Relaxed structures from a DFT study of interstitial In near the interface of amorphous HfO2 on amorphous In3GaZn2O8

They can include metastable forms and reference structures, such as a clean host or a free molecule. Learned potentials proposed many of the starting structures, and made any amorphous part.

A periodic cell (Ga20Hf80In61O320Zn40, charge +1), relaxed in HSE06:
521
Lattice="11 11 0 -11 11 0 0 0 26.6804" pbc="T T T"
O 4.375 5.774 0.337
In 1.72 9.235 0.277
O 4.336 16.776 0.335
In 1.719 20.248 0.265
O -5.954 11.029 0.533
O 5.035 11.024 0.529
O -7.522 8.287 0.72
O 3.482 8.287 0.726
Ga 0.832 4.08 0.753
Ga 0.844 15.076 0.756
In -1.366 1.828 0.945
O -0.49 5.4 0.925
O -0.477 16.398 0.921
In -1.356 12.83 0.959
O 0.396 7.795 1.131
Zn -5.945 12.893 1.098
Zn 5.064 12.877 1.11
O 0.417 18.789 1.118
O -3.972 5.322 1.433
Zn -4.094 7.41 1.427
Zn 6.911 7.397 1.416
O -3.957 16.316 1.427
O -3.569 9.66 1.468
O 7.421 9.674 1.471
O -2.141 7.362 1.588
O -2.134 18.363 1.566
In -1.382 9.403 1.795
In -1.386 20.407 1.783
O 0.604 2.602 1.917
O 0.706 10.218 1.91
In 1.918 11.937 1.936
In -9.106 11.951 1.95
O 0.621 13.588 1.923
O 0.705 21.217 1.901
O 1.945 5.079 1.959
In -6.153 9.525 1.96
In 4.856 9.529 1.965
O 1.949 16.066 1.97
In 3.658 6.535 2.099
In 3.666 17.532 2.112
Zn -3.787 11.434 2.23
Zn 7.223 11.415 2.31
In -2.09 16.273 2.346
In -2.105 5.287 2.351
Ga 0.733 6.467 2.404
O -7.445 13.171 2.421
Zn -5.064 15.147 2.435
Zn 5.926 15.136 2.423
Ga 0.739 17.462 2.4
O -1.766 11.414 2.484
O 9.246 11.417 2.46
O 3.576 13.138 2.466
O -4.559 13.299 2.5
O 6.46 13.296 2.479
O 5.381 7.636 2.75
O -1.818 3.232 2.76
O -5.619 7.639 2.765
O -1.817 14.208 2.758
O -7.885 10.417 2.924
O 3.117 10.408 2.945
Zn 3.023 3.831 3.273
O 2.115 7.367 3.277
Zn 3.033 14.823 3.255
O 2.124 18.36 3.269
O 4.604 5.051 3.438
O 4.612 16.043 3.447
O -5.223 10.731 3.523
O 5.762 10.72 3.56
O -0.501 5.978 3.663
In 1.525 9.26 3.705
O -0.501 16.988 3.653
In 1.531 20.253 3.689
Zn -6.778 11.868 3.818
O -0.742 9.111 3.899
Zn 4.19 11.835 3.9
Zn -3.23 13.432 3.948
Zn 7.77 13.477 3.929
O -0.747 20.122 3.875
In -0.002 3.384 3.993
In 0.024 14.334 3.988
O -3.097 5.658 4.244
O -3.097 16.651 4.219
O 0.657 1.317 4.301
O 0.673 12.266 4.328
In -1.068 11.134 4.52
In 9.952 11.139 4.508
In 5.76 6.608 4.633
In -1.772 18.412 4.644
In -5.231 6.594 4.661
In -1.774 7.404 4.662
O 1.841 4.017 4.756
O 1.866 14.969 4.751
O -3.727 8.116 4.884
O 7.271 8.12 4.863
O 8.019 11.721 4.877
O -2.992 11.699 4.954
In -4.382 9.963 5.288
In 6.639 9.966 5.314
O -7.548 12.345 5.462
O -1.187 3.716 5.647
O 3.491 12.246 5.6
O -3.947 14.121 5.646
O 7.082 14.132 5.643
O -1.192 14.674 5.607
O 3.814 6.935 5.66
O -9.166 9.283 5.733
O 3.833 17.906 5.678
Ga -2.891 4.681 5.848
O 1.85 9.35 5.765
Ga -2.9 15.662 5.813
In 2.557 5.313 6.199
In -9.479 12.18 6.247
In 2.612 16.254 6.19
O -4.677 5.519 6.349
O -6.277 9.718 6.3
In 1.546 12.057 6.268
O -4.686 16.538 6.306
O 4.775 9.698 6.393
Ga -7.661 8.472 6.506
Ga 3.356 8.486 6.514
O -0.352 10.991 6.531
O 10.656 11.069 6.529
O -1.081 18.93 6.518
O -1.094 7.885 6.557
Zn -5.519 14.646 6.802
Zn 5.521 14.607 6.844
Ga -6.769 11.421 6.859
In -3.441 12.461 6.948
In 7.698 12.479 6.875
Zn 0.299 9.138 6.969
Ga 4.309 11.379 7.039
Zn 0.307 20.205 6.963
O 7.574 10.412 7.119
O -3.629 10.394 7.186
O 3.807 4.291 7.438
O -5.492 12.622 7.361
O 5.632 12.602 7.363
O -2.179 16.299 7.415
O 1.026 16.485 7.447
O -2.199 5.304 7.484
O 0.99 5.54 7.497
O 3.832 15.232 7.471
In -0.416 14.95 7.617
In -0.432 3.978 7.682
O 0.866 2.289 7.928
O -8.277 11.31 7.87
O 0.84 13.198 7.923
Ga -1.8 18.019 7.893
Ga -1.831 7.023 7.956
O 2.757 11.271 8.025
O -1.946 13.34 8.015
O -1.9 2.339 8.064
Zn -4.626 17.113 8.1
Zn -4.611 6.036 8.169
O 2.765 8.089 8.225
O 2.834 19.119 8.251
In -0.772 11.6 8.506
In 10.34 11.621 8.584
O -3.457 7.551 8.72
O -3.406 18.562 8.69
O 6.331 15.079 8.83
O -4.686 15.161 8.752
O 0.349 9.717 8.905
Zn 1.476 17.727 8.92
O 0.516 20.776 8.855
Zn 1.45 6.685 9.025
In -4.097 9.609 9.015
In 7.224 9.668 8.989
O -0.55 18.026 9.24
O -0.584 7.091 9.362
O 5.363 10.529 9.414
Zn -5.663 12.363 9.367
Zn 5.584 12.48 9.367
Zn 2.142 12.938 9.378
Zn -8.913 13.016 9.42
In 4.303 4.503 9.461
In 2.435 9.733 9.499
In -8.364 9.844 9.482
O -6.033 10.427 9.545
In 4.297 15.486 9.503
O 5.265 6.503 9.737
O -2.131 10.117 9.661
O 9.124 10.112 9.739
O -3.795 12.408 9.656
In -3.002 14.439 9.693
O -0.977 15.262 9.742
In -2.938 3.409 9.798
O -0.957 4.286 9.819
O -5.764 6.452 9.792
O 7.403 12.381 9.844
O 4.017 13.438 9.893
O -7.036 13.527 9.919
Ga -0.811 8.856 10.208
O 2.644 16.65 10.193
Ga -0.446 19.809 10.246
O 2.679 5.595 10.254
O -0.715 12.234 10.448
O -0.507 1.272 10.529
O -8.669 11.487 10.727
Ga -1.193 16.933 10.733
O 1.329 18.992 10.728
Ga -1.244 5.913 10.827
O 1.683 7.987 10.843
O 2.176 11.36 10.836
In 6.98 7.078 10.919
In 3.729 7.303 10.927
In -4.072 7.044 10.984
O -4.418 9.085 11.114
O 1.66 13.982 11.113
O -3.01 16.314 11.116
In 3.709 18.214 11.072
O 1.639 3.001 11.226
O -3.039 5.261 11.183
O 6.864 9.103 11.15
O 3.877 9.337 11.194
In -2.665 11.667 11.184
O -1.992 7.652 11.312
Ga 5.453 10.262 11.323
In 8.641 11.642 11.323
O -1.796 18.672 11.262
O -7.463 9.173 11.511
Ga -5.881 10.148 11.53
In -0.4 14.062 11.505
In -0.362 3.069 11.702
Zn 0.444 11.331 11.727
O -2.506 13.765 11.728
O -2.423 2.758 11.862
O -0.348 9.583 11.918
Zn -10.208 11.392 11.871
In 3.694 13.12 11.945
In -7.462 12.946 11.96
O 4.061 15.186 12.063
In 1.999 15.82 12.054
O -0.146 16.236 12.129
O -0.199 20.695 12.062
In 2.016 4.834 12.151
O -0.129 5.311 12.192
O -5.587 11.894 12.208
O 5.492 11.934 12.217
O 3.959 4.045 12.256
O -5.649 6.804 12.527
O 5.2 6.76 12.476
Zn 2.741 10.424 12.478
In 1.292 19.328 12.792
Zn -2.959 15.266 12.865
Zn -2.941 4.251 12.964
In 1.277 8.369 12.998
O -2.967 10.759 12.978
In -1.921 19.781 13.019
In -1.977 8.813 13.071
O 8.149 10.757 13.117
O -0.176 12.57 13.075
O -0.244 1.436 13.184
O 2.554 17.59 13.173
Ga 4.951 5.111 13.297
Ga 4.969 16.167 13.292
O 5.311 9.796 13.524
O -8.462 11.979 13.55
O 2.763 12.176 13.525
O 2.174 6.47 13.608
O -5.842 9.87 13.658
O -4.602 15.138 13.779
O 6.372 15.137 13.807
O -0.346 18.494 13.846
O 1.088 3.853 13.933
O -0.426 7.571 13.914
Zn 5.854 7.974 13.905
O 1.233 14.95 13.891
Zn -5.19 8.069 13.987
O -3.302 18.64 13.987
O -3.335 7.8 14.155
Hf -4.658 11.402 14.21
Hf 6.316 11.408 14.214
Zn -7.667 10.377 14.337
O -1.767 4.683 14.44
Hf 0.057 5.646 14.423
O -1.82 15.651 14.386
Hf -0.03 16.591 14.351
Zn -1.305 11.889 14.574
Hf 1.199 13.057 14.619
Hf 1.091 1.975 14.713
Zn 9.655 11.653 14.727
O 2.206 19.768 14.656
In 3.534 9.759 14.826
O 4.315 16.324 15.022
O 4.374 5.273 15.073
O -5.79 12.912 15.069
O 5.248 12.952 15.108
O 0.393 11.044 15.226
O 1.883 8.492 15.437
O -10.587 10.917 15.427
O -2.919 11.398 15.371
Hf 3.1 18.002 15.354
O 7.91 11.354 15.528
Zn -2.702 17.716 15.519
Zn -2.667 6.737 15.566
O 4.721 8.053 15.584
O -0.565 13.516 15.592
O -0.674 2.377 15.694
Hf 3.036 6.73 15.652
O -6.138 7.988 15.691
Hf -5.135 14.847 15.759
Hf 5.833 14.916 15.787
O 1.467 16.894 15.818
O 5.428 10.623 15.991
O 1.474 5.565 16.054
O -5.141 10.75 16.174
O -8.573 13.339 16.217
O 2.417 13.439 16.206
O -0.993 16.962 16.249
O -0.953 5.986 16.298
O -7.899 10.711 16.297
Hf -1.736 3.918 16.443
O -4.011 5.455 16.388
O 2.819 10.819 16.439
O -3.478 13.756 16.354
O 7.501 13.831 16.414
Hf -1.761 14.912 16.408
O -3.969 16.393 16.368
Hf -9.646 9.734 16.694
Hf 0.93 9.893 16.708
Hf -6.662 12.204 16.843
Hf 4.234 12.272 16.807
O 7.651 7.937 17.005
O -3.345 7.928 17.096
Hf -5.172 8.918 17.191
Hf 5.817 8.909 17.214
Hf -3.182 11.879 17.301
O -6.295 14.354 17.319
O 4.634 14.381 17.321
O 2.452 18.814 17.252
Hf 7.8 12.003 17.416
O -0.219 19.29 17.387
O -0.178 8.218 17.516
O 2.675 7.281 17.614
O -1.333 10.597 17.583
O 0.095 15.092 17.598
Hf 0.64 17.422 17.647
O 0.059 4.051 17.671
O 9.452 10.697 17.721
Hf 0.646 6.325 17.799
Hf 1.943 3.251 17.917
Hf 1.955 14.311 17.927
O -2.377 4.645 18.247
O 5.88 12.236 18.233
O -2.368 15.598 18.225
O -5.038 12.259 18.308
O -1.789 12.978 18.307
Hf -3.903 16.99 18.338
Hf -1.968 19.808 18.325
O -1.768 2.065 18.351
Hf -3.91 6.007 18.365
O 5.368 7.337 18.373
O -5.675 7.388 18.436
Hf -1.959 8.774 18.396
O 7.163 10.024 18.445
O 4.481 9.776 18.531
O -6.458 9.886 18.522
O -3.692 10.071 18.508
O -9.719 10.659 18.496
O 1.22 10.673 18.578
O -7.645 12.869 18.666
O 3.312 12.881 18.673
O 2.164 16.166 18.708
O 2.123 4.985 18.897
O 0.885 2.097 19.189
O 0.839 13.133 19.152
Hf -0.526 0.531 19.293
Hf -0.557 11.534 19.32
O -5.01 15.785 19.318
O 5.954 15.777 19.286
Hf 3.584 8.02 19.371
Hf -7.346 8.147 19.421
Hf -5.764 13.981 19.442
Hf 5.21 13.969 19.428
Hf -0.96 14.65 19.449
Hf -0.98 3.652 19.506
O -2.641 7.168 19.529
O -0.315 16.877 19.5
O -2.655 18.18 19.471
O -0.334 5.819 19.593
O 1.465 7.652 19.841
O 1.529 18.714 19.752
Hf 5.854 10.633 20.031
Hf -5.085 10.719 20.024
O -0.981 20.453 20.001
O -1.036 9.501 20.065
Hf 2.47 11.643 20.099
Hf -8.503 11.67 20.101
O -4.183 13.41 20.51
O 6.812 13.406 20.462
Hf 1.532 16.778 20.637
Hf 1.514 5.713 20.74
O 3.635 6.496 20.678
O -8.267 9.706 20.745
O 2.711 9.674 20.739
O -6.484 12.023 20.718
O 4.501 11.999 20.698
O -2.294 15.503 20.732
O 3.646 17.544 20.656
O -1.183 1.898 20.769
O -2.331 4.492 20.765
O -1.19 12.953 20.765
O -5.916 9.032 20.902
O 5.1 9.005 20.954
O -10.352 11.154 21.035
O 0.478 15.001 21.038
O 0.424 3.963 21.137
O 0.63 11.177 21.063
Hf -1.692 17.341 21.131
Hf -1.711 6.32 21.208
Hf 0.704 9.05 21.233
O -6.669 14.669 21.176
O 4.321 14.668 21.154
Hf 0.72 20.053 21.197
O 7.356 10.611 21.305
O -3.673 10.634 21.386
O -8.693 12.915 21.727
O 2.299 12.925 21.709
O 0.118 17.978 21.877
O 0.091 6.951 21.96
Hf 7.44 14.442 21.983
Hf -3.511 14.464 21.991
Hf 0.322 2.11 22.115
O -2.976 7.61 22.112
Hf 0.324 13.156 22.104
O -2.95 18.607 22.084
Hf 4.397 16.478 22.24
Hf 4.415 5.472 22.266
O -4.589 5.188 22.398
O -4.567 16.198 22.398
O 2.264 16.629 22.533
O 2.275 5.62 22.607
Hf -7.08 9.135 22.602
Hf 3.898 9.128 22.599
Hf 8.214 9.524 22.641
Hf -2.784 9.524 22.673
Hf -6.839 13.137 22.666
Hf 4.137 13.131 22.657
O 1.955 8.554 22.843
O -0.774 9.387 22.831
O 1.981 19.55 22.823
O -0.775 20.389 22.8
O -2.146 5.381 23.116
O -6.776 11.027 23.123
O 4.199 11.027 23.117
O -2.11 16.375 23.077
O -2.138 2.624 23.282
O -6.18 7.365 23.27
O 4.775 7.361 23.288
O -4.799 13.349 23.264
O 6.176 13.326 23.252
O -2.112 13.628 23.3
O 4.032 15.032 23.637
O 0.616 0.656 23.742
O 0.597 11.684 23.742
O -6.949 15.03 23.662
O 0.415 3.218 23.846
Hf -3.751 6.589 23.816
O 0.429 14.256 23.832
Hf -3.706 17.583 23.8
Hf 1.358 17.859 23.824
Hf 1.347 6.869 23.87
O 8.616 10.917 24.229
O 7.296 8.642 24.251
O -3.718 8.653 24.27
O -2.381 10.918 24.261
Hf -1.283 4.195 24.553
O -7.792 12.808 24.565
O 3.205 12.815 24.563
Hf -1.284 15.224 24.563
Hf -0.487 10.253 24.708
Hf -3.464 12.709 24.692
Hf 7.53 12.696 24.682
Hf -0.493 21.241 24.689
O -7.246 9.198 24.848
O -0.075 5.901 24.931
O 3.747 9.199 24.853
O 6.135 11.182 24.94
O -0.047 16.91 24.92
O -5.255 5.789 25.007
O 5.776 5.811 24.994
O -4.859 11.197 24.952
O 2.822 17.303 25.039
O 2.809 6.306 25.096
O 0.594 19.506 25.241
Hf 1.178 1.886 25.283
O 0.593 8.505 25.258
Hf -6.866 11.113 25.271
Hf 4.127 11.111 25.268
Hf 1.173 12.905 25.275
O -2.957 3.5 25.501
O -2.609 6.275 25.51
O -2.952 14.507 25.51
O -2.56 17.237 25.481
Hf 3.849 4.343 25.623
Hf -6.51 7.393 25.602
Hf 4.505 7.393 25.588
Hf 3.864 15.338 25.607
Hf -3.698 9.891 26.074
Hf 7.302 9.891 26.071
O -0.155 0.564 26.199
O -0.404 3.124 26.221
O -1.695 9.156 26.225
O -0.152 11.579 26.211
O -0.395 14.13 26.221
O -1.698 20.151 26.213
O 2.167 3.503 26.289
Zn -4.224 4.696 26.312
O 2.179 14.509 26.289
Zn -4.239 15.694 26.308
Hf -0.981 7.11 26.373
O -5.724 14.19 26.395
O 5.275 14.187 26.408
Hf -0.955 18.115 26.365
O 6.056 8.305 26.55
O -8.617 11.294 26.515
O 2.379 11.291 26.513
O -4.952 8.303 26.553
O 7.957 11.953 26.617
O -3.05 11.963 26.652
